the aqueous oxidation of the Si-H bond of Si(GeH3)3-H (a cluster model of SiGe) by peracetic acid with HF, 3 further explicit waters, etchant at 1 mol/L, its parts already together, one-step oxidation by r2SCAN-D4/SMD//B3LYP-D4 (remark: this method missed its lab check; another saddle is lower in this method) -> overall free-energy barrier ΔG‡ (25 °C, largest climb from the reactants or any earlier minimum) 87.0 kJ mol⁻¹, base-10 logarithm of the per-bond Eyring rate in s⁻¹ at 25 °C and a pre-associated etchant concentration of 1 mol L⁻¹ -2.5
a free-standing (101) film of 8 cation layers cut from polar orthorhombic (Pca21) Hf0.5Zr0.5O2, polar axis c, Hf and Zr in alternate planes, with 1 × (O replaced by 2 Cl) on each face per 37 Å² cell by r2SCAN+rVV10 (remark: not checked against measurements; it may have no barrier to the lower form; only metastable) -> mean QTAIM charge of the cations in cation plane 7 from the surface at the positive end of the polarization 2.67 e, mean QTAIM charge of the cations in cation plane 8 from the surface at the positive end of the polarization 2.61 e
single Se atom on suspended graphene containing a 21.8° pentagon-heptagon tilt grain boundary, at the TS for diffusion through the layer by r2SCAN+rVV10 (remark: bonds of the sheet break open; within the noise) -> 3rd highest normal-mode wavenumber of the guest with the substrate frozen, imaginary modes negative -84 1/cm
amorphous phase of In-Ga-Zn-O with 1:3:6 cation stoichiometry, H atom (of a hydroxyl; nearest O at 0.990 and 1.81 Å; its O has In at 2.10 Å (which has 5 O), Zn at 2.26 Å (5 O), In at 2.28 Å (5 O)) at an O vacancy holding two H (charge +2; as one H on metal and a hydroxyl; the missing O was bonded to 3 In and 1 Zn; nearest metals In at 2.2 Å, In at 2.4 Å, Zn at 2.5 Å, In at 3.1 Å and In at 3.2 Å) by r2SCAN meta-GGA (remark: such values missed their lab check, which had only other elements; a learned potential made the glass) -> C_Q(²H) 0.223 MHz, ηQ 0.02
amorphous Ti60B15N25, melt-quenched, atoms at rest by r2SCAN + Kubo-Greenwood on PBEsol geometries (remark: this method missed its lab check on glasses; some light atoms bonded to each other; a learned potential made the glass) -> resistivity at 0 K 233 micro-ohm cm
B–N bond breaking in the BN model cluster B(NH₂)(OH)–NHB(NH₂)₂ by H₃PO₄ in water, 3 additional explicit H₂O, etchant at 1 mol L⁻¹, associative reaction path by ωB97M-V/SMD//B3LYP-D4 (remark: this method missed its lab check) -> Gibbs free energy change from the separated reactants to the product complex at 25 °C -57.8 kJ mol⁻¹
InP, In-site Bi, zero net charge by HSE06 (partly with r2SCAN force constants) + T-matrix (remark: not checked against measurements; from a small supercell, whose images affect the defect strongly) -> lowest-lying phonon scattering resonance frequency, phase-shift derived, sharp or broad 1.5 THz
bare Mo(110), ordered monolayer of the carboxylic acid C12H24O3 (R-COOH → RCOO* + ½ H2, R = 11-hydroxyundecyl), 4.77 molecules per nm², 1 per cell by BEEF-vdW on rev-vdW-DF2 geometries (remark: this kind of calculation missed its lab check; such changes were mostly too negative; a carboxylate has bent over, and binds through its carbon too) -> Φ_coated − Φ_uncoated -0.11 eV